| Compound | Space group | System | Method | Surface energy σ [J/m^2] |
|---|---|---|---|---|
| orthorhombic Ca₂PF | Pmmn | (112) facet | r2SCAN | 0.68 |
| Sc3Co8Sn | R3m | (10-14) surface | r2SCAN | 1.96 |
| Ba2CdTe3 | Pnma | (101) surface | r2SCAN+rVV10 | 0.48 |
| MoIr7 | Fm-3m | (111) surface | r2SCAN | 2.54 |